Computed values

Compound; Space group; Functional; Result
La10Ge4N3; I4/mmm; r2SCAN; "Ge 4p orbital occupancy per atom 3.1; E_F-referenced center of mass of the occupied Ge 4p partial DOS -1.84 eV; N 2p orbital occupancy per atom 3.8; E_F-referenced center of mass of the occupied N 2p partial DOS -3.37 eV"
MgTi4GaN2; P-6m2; r2SCAN; "Ti 3d orbital occupancy per atom 2.8; E_F-referenced center of mass of the occupied Ti 3d partial DOS -2.34 eV; Ga 4s orbital occupancy per atom 1.2; E_F-referenced center of mass of the occupied Ga 4s partial DOS -6.31 eV; Ga 4p orbital occupancy per atom 2.3; E_F-referenced center of mass of the occupied Ga 4p partial DOS -2.94 eV"